{"compound": "Mo(CH₃NCH₂)/MoSi₂(10-11) (hexagonal phase, Si termination)", "method": "rev-vdW-DF2", "net atoms-in-molecules (AIM) charge of the adsorbate [e]": -0.51, "work-function difference between the surface with and without the adsorbate, one adsorbate per 1.07 nm² [eV]": -0.98, "largest harmonic frequency of the adsorbed species [cm^-1]": 2976}
{"compound": "an adlayer of MeCp on Si-terminated HfSi(210) (axes b < c < a)", "system": "1.07 nm² cell", "method": "RPBE//rev-vdW-DF2", "remark": "not checked against measurements", "adsorbate formation energy averaged over the layer, 0.9 nm⁻², with chemical potentials set by CH₄(g) and H₂(g) [eV]": 6.64, "adsorbate formation energy averaged over the layer, 1.9 nm⁻², with chemical potentials set by CH₄(g) and H₂(g) [eV]": 6.78, "adsorbate formation energy averaged over the layer, 2.8 nm⁻², with chemical potentials set by CH₄(g) and H₂(g) [eV]": 7.24, "adsorbate formation energy averaged over the layer, 3.7 nm⁻², with chemical potentials set by CH₄(g) and H₂(g) [eV]": 7.58}
{"compound": "decomposition of surface-bound RuI₂ to surface-bound RuI and iodine adatom on Ru(0001)", "method": "r2SCAN+rVV10//rev-vdW-DF2", "remark": "the same calculation in rev-vdW-DF2 missed its lab check", "energy barrier for the surface reaction from the adsorbed initial state [eV]": 0.05}
{"compound": "gas-phase reaction TeCl(OEt) → TeCl + OEt", "method": "a collision-limit estimate on ωB97M-V//PBE0-D3(BJ)", "remark": "not checked against measurements; spin-orbit coupling is treated only roughly", "common logarithm of an upper bound on the high-pressure-limit rate constant in s⁻¹ at 200 °C": -4.9, "common logarithm of an upper bound on the high-pressure-limit rate constant in s⁻¹ at 300 °C": -0.8, "common logarithm of an upper bound on the high-pressure-limit rate constant in s⁻¹ at 400 °C": 2.0}
{"compound": "F-covered amorphous HfO₂ (6.7 F atoms/nm²)", "system": "reaction HfH4* → Hf vacancy + HfH4(g) at a top Hf atom (originally bonded to 5 F and 1 O), 1.19 nm² surface cell", "method": "ωB97M-V//r2SCAN+rVV10", "remark": "not checked against measurements; one patch of a glass that a learned potential made; the surface is metastable, as it has a lower form", "energy cost of releasing the etch product from the surface into the gas phase [eV]": 5.26}
{"compound": "interstitial Ru in amorphous HfO₂", "system": "charge state q = +2, lowest-energy site per supercell, averaged over supercells", "method": "r2SCAN", "remark": "this method missed its lab check; a learned potential made the glass", "minimum interatomic distance to Ru [Å]": 2.04}
{"compound": "elementary step cyclo[CH₂CH₂CH₂CH₂CH₂CH₂]* → cyclo[CH₂CH₂CH₂CH₂CH₂CH]* + H* on the W(110) surface", "method": "rev-vdW-DF2", "remark": "not checked against measurements", "reaction energy with each species adsorbed separately [eV]": -0.40}
{"compound": "gaseous SF2Cl⁻", "system": "singlet, anion of: chlorodifluorosulfur", "method": "ωB97X-D3(BJ)", "Hirshfeld atomic charge of S [e]": 0.03, "minimum Hirshfeld charge on a single F atom [e]": -0.30, "Hirshfeld charge of the most positive fluorine atom [e]": -0.17, "Hirshfeld atomic charge of Cl [e]": -0.57}
{"compound": "gaseous CoCl2(AsH3)", "system": "name: (arsine)dichlorocobalt", "method": "r2SCAN-D4//ωB97X-D3(BJ)", "remark": "not checked against measurements", "vertical IE [eV]": 8.75, "vertical EA [eV]": 2.03, "EA_adiab [eV]": 2.22, "VDE (anion) [eV]": 2.43}
{"compound": "anatase-type TiO₂ doped with 2 Ti-site In and 2 O-site F per 8 formula units", "system": "stress-free P-421m cell, most stable atomic arrangement found, axes from the ideal anatase lattice (a ≤ b), evaluated for a single domain at 0 K with strain clamped", "method": "r2SCAN+rVV10 with PBEsol's Born charges and ε∞", "remark": "this method missed its lab check", "average total (electronic + ionic) dielectric constant": 39.6, "zero-frequency relative permittivity along a": 48.0, "static relative permittivity along the b axis": 48.0, "static relative permittivity along the c axis": 22.8}
{"compound": "amorphous In-Zn mixed oxide with a molar In-to-Zn ratio of 5:1", "system": "In atom (neighbours O at 2.10, 2.13, 2.25, 2.32 and 2.38 Å; nearest metal In at 3.32 Å; 4.0 Å from the defect) at an O vacancy (charge +2; the missing O was bonded to 4 In; nearest metals In at 2.1 Å, In at 2.2 Å, In at 2.3 Å, In at 2.3 Å and In at 3.4 Å)", "method": "r2SCAN", "remark": "not checked against measurements; a learned potential made the glass; includes a lasting rearrangement of the glass; without the cell's charged background, about 0.2 eV higher per unit of positive charge; with the core hole its sign may differ", "ΔEB(In 1s, initial state) with respect to the pristine-film In average [eV]": 0.76, "initial-state chemical shift of the In 1s XPS binding energy from the same atom's defect-free value [eV]": 0.93}
{"compound": "aqueous reaction Si(NH₂)₂(OH)-NHSiH₃ + H₃PO₄ + H₃O⁺ (Si–N cleavage, silicon nitride cluster model)", "system": "1 M pre-complexed etchant, +3 explicit H2O, associative route", "method": "ωB97M-V/SMD//B3LYP-D4", "remark": "this method missed its lab check; no saddle was found, so a constrained structure stands in for it", "ΔG_TS4 relative to the sum of the isolated reactants (Si-N scission, T = 25 °C) [kJ/mol]": -46.6}
{"compound": "a 6-atom Pd cluster on monolayer WSe2", "system": "lowest form found, unreacted with the surface", "method": "HSE06+D3(BJ)//r2SCAN+rVV10", "remark": "the same calculation in r2SCAN+rVV10 missed its lab check", "cluster binding energy per atom vs. separated adatoms on the surface (positive = bound) [eV]": 0.29, "Eb/n relative to isolated gas-phase atoms (positive = bound) [eV]": 2.33, "energy required to break up into separate 4- and 2-atom clusters on the surface [eV]": 0.99}
{"compound": "amorphous SiO₂ surface carrying 4.1 × 10¹⁴ OH/cm²", "system": "band of the O-H stretch of OH bonded to Si (2 modes per cell) at the reacting site before the step O-H* + SiMe2(NMe2)2 → O-SiMe(NMe2)2* + CH4, cell area 1.5 nm²", "method": "r2SCAN+rVV10", "remark": "such values missed their lab check in r2SCAN+rVV10; one small patch, and a learned potential made the glass", "intensity-weighted mean harmonic frequency [cm^-1]": 3843, "band position with Morse anharmonic correction [cm^-1]": 3657, "harmonic band position after H → D exchange [cm^-1]": 2799}
{"compound": "a shorted capacitor of polar (Pca21) Hf0.5Zr0.5O2 (001) between W(110) electrodes", "system": "8 cation planes thick, ordered alloy, bcc W strained to fit the film, abrupt single-domain model, polarization counted from cubic fluorite, with 1/6 O added for each outermost cation at its top interface", "method": "RPBE on r2SCAN+rVV10 geometries", "remark": "not checked against measurements", "ΦBn(P↑) − ΦBn(P↓), averaged over both interfaces [eV]": 0.00, "energy per unit area for upward polarization relative to downward [J/m²]": -0.03}
{"compound": "dissociative electron ionisation of isolated SnH₃(NCO) (products: SnH₃, NCO⁺, 2 e⁻)", "method": "ωB97M-V//ωB97X-D3(BJ)", "remark": "not checked against measurements", "Eth (thermochemical, 0 K) [eV]": 15.53}
{"compound": "amorphous InGaZnO₄ generated with a cooling rate of 3 K/ps", "system": "O atom (bonded to 1 In and 2 Ga; to 2 In and 1 Ga without the defect; 3.96 Å from the defect) at an O vacancy (charge +2; the missing O was bonded to 2 In, 1 Ga and 1 Zn; nearest metals Zn at 2.0 Å, In at 2.4 Å, Ga at 2.6 Å, In at 2.8 Å and Zn at 3.2 Å)", "method": "HSE06 on r2SCAN geometries", "remark": "such values missed their lab check; a learned potential made the glass", "¹⁷O quadrupole coupling constant (C_Q) [MHz]": 3.67}
{"compound": "electron-impact fragmentation of InCl₂(OH₂) gas into the cation InCl(OH₂)⁺ and the atomic anion Cl⁻", "method": "B2GP-PLYP-D3(BJ)//ωB97X-D3(BJ)", "remark": "not checked against measurements", "Eth (thermochemical, 0 K) [eV]": 7.10}
{"compound": "TiCl₄* + AlCl₃* → AlCl₄* + TiCl₃* step on the (110) surface of Al₃Ti with Al termination", "method": "rev-vdW-DF2", "remark": "this method missed its lab check; the program warned about an electronic state; close to its periodic image, so may depend on the cell's size; only an estimate, as no saddle converged", "transition-state energy relative to the separately adsorbed reactants [eV]": 1.26}
{"compound": "amorphous Si₃N₄ with 4.3×10¹⁴ cm⁻² NH₂ and 4.3×10¹⁴ cm⁻² NH", "system": "MoCl5 adsorbed, A = 1.16 nm², P = 10 Pa", "method": "transition-state theory on rev-vdW-DF2//r2SCAN+rVV10", "remark": "not checked against measurements; includes a surface proton's move; one patch of a glass that a learned potential made; the slab has a lower form", "log10 of the equilibrium fractional coverage by the intact molecule at 250 °C, ignoring reactions": 0.0}
{"compound": "P42/nmc-phase ZrO₂ with 6.25% Y cation substitution, charge-compensated by vacancies on 1.56% of O sites, plus uncompensated vacancies on another 3.12% of O sites", "system": "σ = 0, single SQS configuration, Zr₃₀Y₂O₆₁", "method": "LDA", "remark": "not checked against measurements", "mean electronic dielectric constant": 6.13}
{"compound": "an isolated pair of neutral Br and Ru atoms", "system": "lowest electronic state found, relative to the separate atoms", "method": "scalar-relativistic CCSD(T)", "remark": "not checked against measurements", "pair potential V(r) at r = 1.6 Å [eV]": 9.020, "pair potential V(r) at r = 1.8 Å [eV]": 1.180, "pair potential V(r) at r = 2 Å [eV]": -1.962, "pair potential V(r) at r = 2.2 Å [eV]": -3.020}
{"compound": "the aqueous equilibrium [Ru(H2O)6]²⁺ + C2H4NO2⁻ ⇌ [Ru(C2H4NO2)(H2O)4]⁺ + 2 H2O", "system": "ligand, in any protonation state: glycinate", "method": "PBE0-D3(BJ)/SMD//B3LYP-D4 with no outer waters", "remark": "the same calculation in ωB97M-V/SMD missed its lab check; the method's mean absolute error on like measurements is 8.8 log units", "decadic logarithm of the complexation constant at 25 °C": 20.6}
{"compound": "amorphous oxide with a metal composition of In:Ga:Zn = 2:3:1", "system": "Ga atom (bonded to 4 O; 3.56 Å from the defect) at an O vacancy (charge +2; the missing O was bonded to 1 In and 2 Ga; nearest metals In at 2.1 Å, Ga at 2.3 Å, Ga at 2.5 Å, Ga at 2.6 Å and Ga at 3.5 Å)", "method": "r2SCAN", "remark": "such values missed their lab check; a learned potential made the glass", "⁷¹Ga C_Q [MHz]": 21.4, "asymmetry parameter of the nuclear quadrupole interaction": 0.80}